- amorphous InGaZnO4 (cooled at 3 K/ps), O atom (bonded to 1 In, 1 Ga and 1 Zn; 3.29 Å from the defect) at an O vacancy (charge +2; the missing O was bonded to 2 In, 1 Ga and 1 Zn; nearest metals In at 2.0 Å, Zn at 2.1 Å, Ga at 2.3 Å, In at 2.8 Å and In at 2.8 Å): LAK on r2SCAN geometries (remark: such values missed their lab check; a learned potential made the glass; includes a lasting rearrangement of the glass) oxygen-17 quadrupolar coupling C_Q 5.18 MHz